Calculated properties

When interstitially dissolved carbon at the asymmetric 22° boundary between (10 -9 -1 7) and (5 -11 6 7) facing planes in hcp ruthenium (site ranked 53 of 101 from the most stable by a learned potential, 0.84 solute atoms per nm²) is calculated with DFT (PBEsol) (remark: not checked against measurements), the energy of segregation from the most favorable bulk Ru site (negative for exothermic segregation) is -0.75 eV.